clean (110) surface of tungsten, C atom (in C5MoO5; bonded to O and Mo; one of 3 alike) of the adsorbed product of the step Mo(CO)6 → Mo(CO)5* + CO*, surface concentration Γ = 0.88 nm⁻² | r2SCAN on r2SCAN+rVV10 geometries (remark: the product may have lower forms) | Q_Bader of C (ground state) 0.90 e | Bader charge of C with the core hole (hole charge included) 0.27 e | increase in the adsorbate's Bader electron population with the core hole (an overestimate of the charge transfer) 0.96 | range of initial-state C 1s core-level shifts among like atoms (max − min) 0.07 eV
4H-SiC, interstitial O (O_i), 4H phase, q = 0, C lattice site with 4 C–Si distances of 1.88–1.90 Å | r²SCAN | ⟨q_Bader⟩ over 2 C atoms at 2.8 Å from the defect centre -2.75 e | ⟨q_Bader⟩ over 2 Si atoms at 2.8 Å from the defect centre 2.71 e | ⟨q_Bader⟩ over 2 C atoms at 3.2 Å from the defect centre -2.72 e | Bader charge on a single Si atom at 3.3 Å from the defect centre 2.72 e | Bader charge on a single C atom at 3.7 Å from the defect centre -2.75 e | Bader charge on a single Si atom at 4.0 Å from the defect centre 2.77 e
clean (110) surface of molybdenum, C atom (in C5H4; bonded to H and 2 C, and to Mo of the surface; one of 2 alike) of the adsorbed product of the step C5H5* → C5H4* + H* (earlier: Cp is adsorbed alone), surface concentration Γ = 0.89 nm⁻² | r2SCAN on r2SCAN+rVV10 geometries (remark: the product may have lower forms) | Q_Bader of C (ground state) -0.16 e | Bader charge of C with the core hole (hole charge included) -1.27 e | increase in the adsorbate's Bader electron population with the core hole (an overestimate of the charge transfer) 0.77
bare Ir(111), C atom (in C8H13Pt; bonded to 3 C) of the adsorbed product of the step Pt(MeCp)Me3 → Pt(MeCp)Me2* + Me*, coverage 0.98 per nm² | r2SCAN on r2SCAN+rVV10 geometries (remark: the product may have lower forms) | Q_Bader of C (ground state) -0.07 e | Bader charge of C with the core hole (hole charge included) -1.19 e | increase in the adsorbate's Bader electron population with the core hole (an overestimate of the charge transfer) 0.92
SiO2 (amorphous, Si-CH3 coverage 4.1 nm⁻²), surface C atom (bonded to 3 H; 1.0 Å below the adsorbate-free surface's top heavy atom) beside reacted atomic F (bonded to the surface, from which CH3 came loose), surface concentration Γ = 0.69 nm⁻² | r2SCAN on r2SCAN+rVV10 geometries (remark: one small patch, and a learned potential made the glass; other products may be lower) | Q_Bader of C (ground state) -0.20 e | ground-state local spin moment of C 0.48 μ_B
Ru(0001) with one hcp-bound O atom per four top-layer Ru atoms (2×2 periodicity), C atom (bonded to 3 H and C) of intact adsorbed EtCOOH, surface concentration Γ = 0.99 nm⁻² | r2SCAN on r2SCAN+rVV10 geometries (remark: the hole is probably overscreened in this small cell) | Bader charge of C with the core hole (hole charge included) -1.11 e | increase in the adsorbate's Bader electron population with the core hole (an overestimate of the charge transfer) 0.28
non-crystalline HfO2 carrying 6.7 OH per nm² of surface, C atom (bonded to 3 H and O) of intact adsorbed SiMe3(OMe), surface concentration Γ = 0.84 nm⁻² | r2SCAN on r2SCAN+rVV10 geometries (remark: one small patch, and a learned potential made the glass) | Q_Bader of C (ground state) 0.42 e | Bader charge of C with the core hole (hole charge included) -0.61 e | increase in the adsorbate's Bader electron population with the core hole (an overestimate of the charge transfer) 0.11
clean RuAl(110) surface, C atom (in C8H12Pt; bonded to H, 2 C and Pt) of reacted Pt(MeCp)Me3 (split into C8H12Pt (on Al and Ru), CH3 (on Al and Ru) and H (on Ru)), surface concentration Γ = 1.00 nm⁻² | r2SCAN on r2SCAN+rVV10 geometries (remark: other products may be lower) | Q_Bader of C (ground state) -0.11 e | Bader charge of C with the core hole (hole charge included) -1.15 e | increase in the adsorbate's Bader electron population with the core hole (an overestimate of the charge transfer) 0.87
bare (-111) surface of monoclinic ZrO2, C atom (in CHO2; bonded to H and 2 O) of reacted HCOOH (split into CHO2 (on Zr) and H (on O)), surface concentration Γ = 0.75 nm⁻² | r2SCAN on r2SCAN+rVV10 geometries (remark: other products may be lower; less sure, as electrons probably drifted into a level that the hole pulls down) | Bader charge of C with the core hole (hole charge included) 0.50 e | increase in the adsorbate's Bader electron population with the core hole (an overestimate of the charge transfer) 0.33
clean (111) surface of rhodium, C atom (in C4H4S; bonded to H and 2 C, and to Rh of the surface; one of 2 alike) of reacted thiophene (rearranged), surface concentration Γ = 1.01 nm⁻² | r2SCAN on r2SCAN+rVV10 geometries (remark: other products may be lower) | Q_Bader of C (ground state) -0.14 e | Bader charge of C with the core hole (hole charge included) -1.18 e | increase in the adsorbate's Bader electron population with the core hole (an overestimate of the charge transfer) 0.90 | range of initial-state C 1s core-level shifts among like atoms (max − min) 0.27 eV
bare β-Si3N4(0001), C atom (in C5H7O2; bonded to H and 2 C, and to Si of the surface) of reacted acetylacetone (enol) (split into C5H7O2 (on N and Si) and H (on N)), coverage 0.67 per nm² | r2SCAN on r2SCAN+rVV10 geometries (remark: the surface is metastable, as it has a lower form; other products may be lower) | Q_Bader of C (ground state) -0.69 e | Bader charge of C with the core hole (hole charge included) -1.25 e | increase in the adsorbate's Bader electron population with the core hole (an overestimate of the charge transfer) 0.45
bare Si(100) in the p(2×2) buckled-dimer reconstruction, C atom (in CO; bonded to O, and to Si of the surface) of reacted W(CO)6 (split into C5O5W (on Si) and CO (on Si)), surface concentration Γ = 0.85 nm⁻² | r2SCAN on r2SCAN+rVV10 geometries (remark: other products may be lower) | Q_Bader of C (ground state) 0.65 e
(111)-oriented CoSi2 with a bare surface ending in the atomic planes Si, Co, Si, C atom (in C3H5O; bonded to 3 H and C) of reacted EtCOOH (split into C3H5O (on Co and Si) and OH (on Si)), surface concentration Γ = 0.91 nm⁻² | r2SCAN on r2SCAN+rVV10 geometries (remark: other products may be lower) | Q_Bader of C (ground state) 0.01 e | Bader charge of C with the core hole (hole charge included) -1.09 e | increase in the adsorbate's Bader electron population with the core hole (an overestimate of the charge transfer) 0.48
O/TiN(111) (1 ML in bulk-continuation N sites, 1/3 of the O present as OH), C atom (in C6H19N2Si, which has no bond to the surface; bonded to 3 H and Si; C-Si 1.87 Å) of reacted SiMe2(NMe2)2 (turned into C6H19N2Si (with H from the slab, with no bond to the surface)), surface concentration Γ = 1.08 nm⁻² | r2SCAN on r2SCAN+rVV10 geometries (remark: an idealized termination; other products may be lower; a charge-transfer final state, so the main line may lie higher) | Bader charge of C with the core hole (hole charge included) -1.55 e | increase in the adsorbate's Bader electron population with the core hole (an overestimate of the charge transfer) 0.86
BN in #216, C–O defect pair (CN–ON), charge 0, atom: C with 4 B at 1.52 to 1.57 Å, part of the defect | r²SCAN | QTAIM atomic charge of C in the ground state -2.49 e
clean NiSi(010) surface (indexed in Pnma with b as the shortest axis), C atom (bonded to 3 H and Al, and to Ni of the surface; C-Al 2.14 Å, C-surface Ni 2.15 Å) of intact adsorbed AlMe3, surface concentration Γ = 0.89 nm⁻² | r2SCAN on r2SCAN+rVV10 geometries (remark: the thin slab distorts; the surface is metastable, as it has a lower form; at best metastable, as a reacted form is lower) | Q_Bader of C (ground state) -0.53 e | Bader charge of C with the core hole (hole charge included) -1.29 e | increase in the adsorbate's Bader electron population with the core hole (an overestimate of the charge transfer) 0.53
gaseous tris(acetylacetonato)rhodium (Rh(acac)3), C atom (bonded to 3 H and C; one of 6 alike), free gas-phase molecule | r2SCAN on r2SCAN+rVV10 geometries | Q_Bader of C (ground state) -0.01 e | Bader charge of C with the core hole (hole charge included) -1.13 e
gaseous N,N'-diisopropylformamidine (HiPr-fmd), C atom (bonded to 3 H and C; the higher in binding energy of 2 such; one of 2 alike), free gas-phase molecule | r2SCAN on r2SCAN+rVV10 geometries | Q_Bader of C (ground state) 0.02 e | Bader charge of C with the core hole (hole charge included) -1.09 e | range of initial-state C 1s core-level shifts among like atoms (max − min) 0.31 eV
TaN in #187, interstitial C (C_i), most stable site, C takes a site of N and pushes that atom out, C next to 1 N, host N displaced off the lattice sites | r²SCAN | QTAIM atomic charge q(C) -0.37 e | QTAIM atomic basin volume of C 7.1 Å³
gaseous butanethiol (BuSH), C atom (bonded to 2 H, C and S), free gas-phase molecule | r2SCAN on r2SCAN+rVV10 geometries | Q_Bader of C (ground state) -0.05 e | Bader charge of C with the core hole (hole charge included) -1.08 e
bare amorphous InGaZnO4, C atom (bonded to O and W; one of 5 alike) of intact adsorbed W(CO)6, coverage 0.86 per nm² | r2SCAN on r2SCAN+rVV10 geometries (remark: one small patch, and a learned potential made the glass; a bond of the surface opens; less sure, as electrons probably drifted into a level that the hole pulls down) | Bader charge of C with the core hole (hole charge included) 0.33 e | increase in the adsorbate's Bader electron population with the core hole (an overestimate of the charge transfer) 0.29
clean MgO(100) surface, C atom (in C2H6N; bonded to 3 H and N; one of 2 alike) of the adsorbed product of the step SiMe3(NMe2) → SiMe3* + NMe2*, surface concentration Γ = 0.71 nm⁻² | r2SCAN on r2SCAN+rVV10 geometries (remark: the product may have lower forms) | Q_Bader of C (ground state) 0.38 e | Bader charge of C with the core hole (hole charge included) -0.75 e | increase in the adsorbate's Bader electron population with the core hole (an overestimate of the charge transfer) 0.11
gaseous (1,3-cyclohexadiene)(methylcyclopentadienyl)iridium (Ir(MeCp)(chd)), C atom (bonded to 3 C and Ir), free gas-phase molecule | r2SCAN on r2SCAN+rVV10 geometries | Q_Bader of C (ground state) -0.10 e | Bader charge of C with the core hole (hole charge included) -1.18 e
non-crystalline Al2O3 carrying 7.2 OH per nm² of surface, C atom (bonded to 3 H and C) of intact adsorbed MeCHO, surface concentration Γ = 0.90 nm⁻² | r2SCAN on r2SCAN+rVV10 geometries (remark: one small patch, and a learned potential made the glass; the surface is metastable, as it has a lower form; at best metastable, as a reacted form is lower; less sure, as electrons probably drifted into a level that the hole pulls down) | Bader charge of C with the core hole (hole charge included) -1.18 e | increase in the adsorbate's Bader electron population with the core hole (an overestimate of the charge transfer) 0.14